Simulation summary

We ran HSE06 on r²SCAN geometries on a Zn atom (bonded to 4 O; to 5 O without the defect; 3.36 Å from the defect) at an O vacancy holding one H (charge -1; as H on metal; the missing O was bonded to 4 Zn; nearest metals Zn at 1.8 Å, Zn at 1.8 Å, Zn at 2.0 Å, Zn at 2.2 Å and Ga at 3.1 Å) in amorphous gallium zinc oxide with an atomic Ga:Zn ratio of 1:2 (remark: such values missed their lab check; a learned potential made the glass; it may ionize in a larger cell; metals trap two of the electrons, and in HSE06 such forms are almost never as stable as charge +1) and found that its ⁶⁷Zn C_Q is 40.3 MHz. When a Zn atom (with a share of the trapped electrons; neighbours O at 1.93 and 1.96 Å; H at 2.05 Å; nearest metal Zn at 2.35 Å; 1.82 Å from the defect) at an O vacancy with one H 2.6 Å away (charge -1; as H on metal; the missing O was bonded to 1 Ga and 2 Zn; the metals nearest to the vacant site are Zn at 1.4 Å, Zn at 1.5 Å, Zn at 1.8 Å, Ga at 2.5 Å and Zn at 2.9 Å) in amorphous gallium zinc oxide with an atomic Ga:Zn ratio of 1:5 is calculated with r²SCAN (remark: such values missed their lab check; a learned potential made the glass; it may ionize in a larger cell; metals trap two of the electrons, and in HSE06 such forms are almost never as stable as charge +1), the ⁶⁷Zn C_Q is 29.7 MHz and the η (EFG) is 0.42.